[r²SCAN+rVV10] baddeleyite-type (P21/c) HfO2 with La substituting 6.25% of the cations, dopant-compensating vacancies on 1.56% of the O sites and additional uncompensated vacancies on 3.12% of the O sites, no applied stress, one SQS realization with cell contents Hf30La2O61 (remark: not checked against measurements): ΔE relative to the polar Pca2_1 phase = -17.2 meV per formula unit
[r²SCAN] grain boundary diffusion of Hf along the Σ5 (310)[001] symmetric tilt grain boundary in fcc Cu (remark: this method missed its lab check; may depend on the cell's width): migration activation energy E_m of interstitial(cy) Hf parallel to [001] = 1.76 eV, migration activation energy E_m of interstitial(cy) Hf parallel to [1-30] = 1.95 eV
[r²SCAN+rVV10] clean Ge(100)-p(2×2) surface with asymmetric dimers, N atom (bonded to 2 C and Hf, and to Ge of the surface; one of 2 alike) of intact adsorbed Hf(NMe2)4, adsorbed at an areal density of 0.78/nm²: interatomic distance between bonded N and C atoms = 1.48 angstrom, interatomic distance between bonded N and Hf atoms = 2.33 angstrom, N–Ge bond length to the surface = 2.02 angstrom, vertical position with respect to the top non-H surface atom prior to adsorption = 1.3 angstrom
[r²SCAN] a-Ga-Zn-O (cation ratio Ga:Zn = 1:2), O atom (bonded to 1 Ga and 3 Zn; to 1 Ga and 2 Zn without the defect; 2.82 Å from the defect) at an O vacancy holding two H (charge 0; as two H on metals; the missing O was bonded to 1 Ga and 3 Zn; nearest metals Ga at 1.8 Å, Zn at 2.1 Å, Zn at 2.2 Å, Zn at 3.1 Å and Zn at 3.2 Å) (remark: such values missed their lab check; a learned potential made the glass; includes a lasting rearrangement of the glass): C_Q (e²qQ/h) of ¹⁷O = 4.84 MHz, quadrupolar asymmetry parameter η_Q = 0.50
[r²SCAN+rVV10 on rev-vdW-DF2 geometries] α-Al2O3 (surface orientation (1-102), no adsorbates), ordered monolayer of the alcohol C4H10O (R-OH → RO* + H*, R = butyl, H* on a surface anion) (remark: this kind of calculation missed its lab check; at one density or more, protons moved, so the layer isn't quite the equation's product): surface coverage giving the lowest energy per molecule, out of 2.74 and 4.11 = 2.74 molecules/nm²
[transition-state theory with Eckart tunneling on CCSD(T)//ωB97X-D3(BJ)] reaction of WF3I3 with HI to form WF2I4 and HF in the gas phase (remark: the same calculation in ωB97M-V missed its lab check on rates; its basis overbinds saddles with such heavy atoms, so the barrier is probably too low): base-10 logarithm of the limiting high-pressure rate constant k_∞ in cm³ molecule⁻¹ s⁻¹ at 100 °C = -24.9, base-10 logarithm of the limiting high-pressure rate constant k_∞ in cm³ molecule⁻¹ s⁻¹ at 200 °C = -22.7, base-10 logarithm of the limiting high-pressure rate constant k_∞ in cm³ molecule⁻¹ s⁻¹ at 300 °C = -21.2, base-10 logarithm of the limiting high-pressure rate constant k_∞ in cm³ molecule⁻¹ s⁻¹ at 400 °C = -20.1
[r²SCAN] a-In-Ga-O (cation ratio In:Ga = 1:2), In atom (bonded to 7 O; 3.20 Å from the defect) at an O vacancy holding two H (charge 0; as two H on metals; the missing O was bonded to 2 Ga; nearest metals Ga at 1.7 Å, Ga at 1.9 Å, Ga at 2.6 Å, In at 3.4 Å and In at 3.5 Å) (remark: not checked against measurements; a learned potential made the glass; includes a lasting rearrangement of the glass; with the core hole its sign may differ): In 1s XPS binding energy shift (initial-state approximation) referenced to the mean of all In sites in the defect-free film = -0.10 eV, initial-state ΔBE(In 1s) vs. the same atom without the defect = 0.02 eV
[r²SCAN on r²SCAN+rVV10 geometries] hydrogenated amorphous silicon, with 10% H (modelled as H12Si108), reaction Si-H + H2S → Si-SH + H2 of one molecule with one Si-H bond, at one 1.5 Å bond picked as typical, with the attacked Si bonded to 1 H and 3 Si, and the leaving H to 1 Si (remark: barely checked against measurements; a learned potential made the glass; some cells of the glass have a lower form; probably about 0.2 eV too low, to judge by coupled cluster on molecules): TS energy (relative to the isolated molecule and bare glass) = 2.23 eV
[r²SCAN] polar orthorhombic hafnium dioxide in Pca21, La_Hf-C_O pair, charge +1, at a 4-fold site of O, C1 symmetry, atom: the defect's C, with 2 O, 3 Hf and 1 La as neighbours: on-site force constant along the stiffest axis (all other atoms fixed) = 27.2 eV/Å², intermediate principal value of the onsite force-constant tensor Φ_ii (all other atoms clamped) = 19.5 eV/Å², smallest eigenvalue of the on-site force-constant matrix with all other atoms held fixed = 12.0 eV/Å²
[PW6B95-D3(BJ)//ωB97X-D3(BJ)] the gas-phase protolysis Ta(CH3)3Cl2 + HCl → Ta(CH3)2Cl3 + CH4 (remark: the same calculation in ωB97M-V missed its lab check on activation energies): 298 K activation enthalpy for the singlet channel measured from the separated-reactant asymptote = 27.6 kJ mol⁻¹
[r²SCAN+rVV10] W(110) with a half-monolayer (2×1) array of O adatoms in 3-fold hollow positions, reaction SiH3(NiPr2) → SiH3* + NiPr2* (dissociative adsorption), 1.13 nm² supercell: zero-point energy correction to the activation energy from the adsorbed state = -0.04 eV, zero-point energy correction to the transition-state energy relative to the separated reactants = -0.04 eV, change in the pre-reaction adsorption energy on including ZPE = -0.01 eV, zero-point correction to ΔE_rxn, from the separated reactants to the product = -0.07 eV
[r²SCAN] α-gallia, Ag_i center (remark: the guest may have taken a host atom's site): nearest-neighbor Ag-O distance (charge state +5) = 1.96 angstrom
[DD-PBE0 on HSE06 geometries] bixbyite indium sesquioxide, v_In-N_O pair, charge 0, spin 1, on the In site with 6 O at a mean 2.19 Å, about C1 symmetry, nucleus: In with 5 O at 2.13 to 2.17 Å and 1 N at 2.50 Å, 2.5 Å from the atom with the most spin (remark: the isotropic part lacks core polarization): ¹¹⁵In isotropic hyperfine constant = 73.2 MHz, b(¹¹⁵In) (A∥ = a + 2b) = 9.77 MHz
[r²SCAN] N vacancy with added O near the SiO2/GaN(1-100) interface, depth in GaN = 0.5 Å, relative to interface 1 (remark: one site in one model; shallow levels aren't counted): stable charge state at the VBM of GaN = 1 e, thermodynamically stable charge state at E_F = E_CBM in GaN = -1 e
[rev-vdW-DF2] HfSSe-on-HfSe2 bilayer with the HfSSe layer ordered Se-Hf-S upward, in the intermediate stacking midway between AbC AbC and AbC BcA, anion positions in capital letters, lowest plane first, strained to remove the lattice mismatch (remark: not checked against measurements): potential step ΔV (upper minus lower vacuum) = 39.2 mV
[r²SCAN with HSE06 band edges] InAl3As4 in P-43m, Ir_In center, alloy with an ordered atomic arrangement (remark: spin-orbit coupling matters here, and is left out; less sure for a partly filled d or f shell): (2+/1+) thermodynamic transition level above the valence band edge = 0.31 eV, (2+/1+) thermodynamic transition level below the conduction band edge = 1.84 eV, (1+/0) thermodynamic transition level above the valence band edge = 0.87 eV, (1+/0) thermodynamic transition level below the conduction band edge = 1.28 eV, (0/1−) thermodynamic transition level above the valence band edge = 1.21 eV, (0/1−) thermodynamic transition level below the conduction band edge = 0.94 eV
[r²SCAN] initially bare Mo(100), then modified (added S: 10.1 per nm²), recoil ejection of Mo from the surface, kick along the outward normal to the Mo atom, which has 9 Mo-Mo and 4 Mo-S bonds to the surface and lies 1.56 Å below the highest atom, 0.79 nm² cell at 0 K: mean Mo-Mo anchoring bond length, pre-kick = 3.01 angstrom, mean Mo–S anchoring bond length, pre-kick = 2.50 angstrom, q(Mo) of the kicked atom (Bader partitioning, before recoil) = 0.62 e, average Bader charge on the bonded Mo neighbours prior to recoil = 0.32 e, average Bader charge on the bonded S neighbours prior to recoil = -0.78 e
[r²SCAN] RuTi in Pm-3m, Y on Ti's site, rich limits set by the pure elements or spontaneous vacancies, ignoring other compounds (remark: not checked against measurements): dissolution energy of Y from bulk Y (Ru-rich) = 0.25 eV, dissolution energy of Y from bulk Y (Ti-rich) = 1.95 eV
[rev-vdW-DF2] adsorbed CH3 on the Si-terminated (111) surface of C54-phase TiSi2 at a CH3CH(CH3)O precoverage of 4.4 nm⁻², supercell area of 1.36 nm² (remark: the surface itself rearranges; the layer rearranges into a higher form than its reference, and a lower one may exist; an adsorbed state may be short-lived; the layer has a lower arrangement that the search missed; the search may have missed a lower arrangement of the layer): Bader net charge Q_ads = -0.68 e, adsorption-induced work function change = -0.13 eV, largest harmonic frequency of the adsorbed species = 3053 cm⁻¹
[r²SCAN+rVV10] free-standing (100) slab of cubic (Fm-3m) ZrO2 with 6 cation layers, 1 H2O adsorbed on each surface per 26 Å² cell (remark: not checked against measurements): bulk energy of the parent phase with respect to monoclinic P21/c bulk = 138.1 meV per cation
[r²SCAN] Ta2N (tantalum heminitride) in P-31m, V_Ta–He complex, He adjacent to 3 N (remark: rough, from a coarse k-mesh): relaxation volume = -2.3 Å^3
[HSE06 on r²SCAN geometries] a-In–Ga–Zn–O with cation ratio In:Ga:Zn = 4:2:3, O atom (bonded to 4 In; to 3 In without the defect; 3.90 Å from the defect) at an O vacancy with one H 2.2 Å away (charge -1; as H on metal; the missing O was bonded to 2 In and 2 Ga; the metals nearest to the vacant site are In at 1.5 Å, Zn at 1.7 Å, In at 2.3 Å, Ga at 2.8 Å and Ga at 3.7 Å) (remark: such values missed their lab check; a learned potential made the glass; metals trap two of the electrons, and in HSE06 such forms are almost never as stable as charge +1; the sign means little, as η is near 1): C_Q (e²qQ/h) of ¹⁷O = 2.74 MHz
[r²SCAN with HSE06 band edges] Al8SbAs7 in F-43m, Ti_i center, ordered alloy, under the most favorable growth conditions for the defect, Δμ_Ti = -1.11 eV relative to the elemental phase (remark: a lower state may be missing; an unsure finite-size correction; not checked against measurements): formation energy (charge +4, Fermi level at VBM) = 1.19 eV, formation energy (charge +3, Fermi level at VBM) = 1.05 eV
[GGA-PBEsol] C on a Si site at the Si-terminated NiSi2(111)/O-terminated α-quartz SiO2(0001) coincidence interface, A = 0.88 nm² per solute, coincidence lattice of 7:4 surface meshes, azimuthal rotation 19.1°, SiO2 strained by 2.4% and 2.4% (remark: the same calculation in r2SCAN missed its lab check; an idealized interface, with no sites tried inside the SiO2; the partner has distorted; may depend strongly on the coverage; the conductor would break within itself first; the bare oxygen-rich face may have a lower form): Rice-Wang change in cleavage work per impurity atom (negative when embrittling), impurity left on the NiSi2 side of the cleaved interface = -0.12 eV
[r²SCAN] a-In–Ga–Zn–O with cation ratio In:Ga:Zn = 10:1:1, O atom (neighbours In at 2.12 Å (which has 5 O), In at 2.13 Å (6 O), In at 2.22 Å (4 O), In at 2.52 Å (6 O); 3.56 Å from the defect) at an O vacancy holding one H (charge -1; as H on metal; the missing O was bonded to 3 In; nearest metals In at 1.8 Å, In at 2.2 Å, In at 2.2 Å, In at 2.9 Å and In at 3.6 Å) (remark: not checked against measurements; a learned potential made the glass; it may ionize in a larger cell; metals trap two of the electrons, and in HSE06 such forms are almost never as stable as charge +1; without the cell's charged background, about 0.2 eV higher per unit of positive charge; with the core hole its sign may differ): O 1s XPS binding energy shift (initial-state approximation) referenced to the mean of all O sites in the defect-free film = -0.41 eV, initial-state ΔBE(O 1s) vs. the same atom without the defect = -0.43 eV
[GGA-PBEsol] the 180° domain wall on (21-30) in wurtzite CuI, an IDB* with a kink every 2½ cells, whose step moves those kinks (remark: not checked against measurements; the functionals may have ended in unlike forms of the wall; a lower form on the path isn't counted): domain wall formation energy per unit area = 12 mJ/m²
[r²SCAN+rVV10] bare Si(100), with buckled dimers (p(2×2)), C atom (in C6H18N3Ti; bonded to 3 H and N; C-N 1.44 Å; one of 5 alike) of the adsorbed product of the step Ti(NMe2)4 → Ti(NMe2)3* + NMe2*, coverage 0.85 per nm² (remark: the product may have lower forms): smallest bond length d(C–H) = 1.09 angstrom, longest C-H bond distance = 1.10 angstrom, vertical position with respect to the top non-H surface atom prior to adsorption = 2.2 angstrom
[LAK with a full core hole on r²SCAN geometries] underdense amorphous InGaZnO4 of density 5.24 g/cm³, O atom (neighbours Zn at 1.93 Å (which has 3 O), In at 2.11 Å (5 O), In at 2.14 Å (5 O); 3.42 Å from the defect) at an O vacancy (charge +2; the missing O was bonded to 2 Ga and 1 Zn; nearest metals Ga at 2.2 Å, Zn at 2.3 Å, Ga at 2.6 Å, Zn at 3.0 Å and Ga at 3.3 Å), smeared by 1 eV, energy axis anchored to the peak position measured for ZnO (remark: such values missed their lab check; a learned potential made the glass; the structure isn't a minimum in HSE06; includes a lasting rearrangement of the glass): rising-edge energy at 0.25 Mb in the O K-edge absorption spectrum = 530.69 eV, center of mass of the O K-edge XAS spectrum between 528 and 548 eV = 538.35 eV, energy of the 1st of 4 peaks in the oxygen K-edge X-ray absorption spectrum = 532.1 eV, photon energy of O K-edge absorption peak 2 of 4 = 534.6 eV, energy of the 3rd of 4 peaks in the O K-edge XAS spectrum = 536.6 eV, 4th peak energy in O K-XANES (of 4 peaks) = 541.3 eV
[HSE] H interstitial close to the Ge(001)/HfO2 interface, 1.2 Å into the Ge from interface 2, the lower (001) face of Ge against HfO2, bonded to 1 O at charge +1, bonded to 1 O at charge -1 (remark: one site in one model; the H stays a proton, with its electrons on the stack's own atoms; its depth differs with its charge): total spin magnetic moment (q = -1) = 0.00 μ_B, shortest bond distance from the H atom, to a neighbouring O, charge state -1 = 0.986 angstrom, net atomic charge on the H atom from IAO population analysis, charge state -1 = 0.35 e
[r²SCAN] the (30-31)[1-210] symmetric tilt grain boundary in hcp Hf: minimum Hf-Hf distance = 2.78 angstrom
[binary-encounter-Bethe (BEB) theory on G0W0 levels//ωB97X-D3(BJ)] gaseous Ti(NMe2)3(OSiH3), name: tris(dimethylamido)(siloxo)titanium (remark: not checked against measurements): total electron-impact ionization cross section at 10 eV = 0.814 Å², total electron-impact ionization cross section at 12 eV = 2.21 Å², total electron-impact ionization cross section at 15 eV = 5.74 Å², total electron-impact ionization cross section at 20 eV = 13.8 Å², total electron-impact ionization cross section at 30 eV = 25.3 Å², total electron-impact ionization cross section at 50 eV = 34.4 Å²
[rev-vdW-DF2 with HSE06 band edges] Zn2SnO4 (dizinc stannate) in P4122, Co_i center, Δμ_i = 0 for all elements, relative to the elemental phases (remark: a lower state may be missing; the guest may have taken a host atom's site; not checked against measurements): midgap formation energy = 0.01 eV, energetically most favorable charge state, Fermi level halfway between VBM and CBM = 3 e